formula  space group  method  result
NiBiO₂F  Cm, no. 8  r2SCAN+rVV10, an upper bound  polarisation reversal barrier 122.6 meV per atom
Tl₅Si₂  Cmmm, no. 65  DFT (r2SCAN)  formation energy per atom 0.0 eV atom⁻¹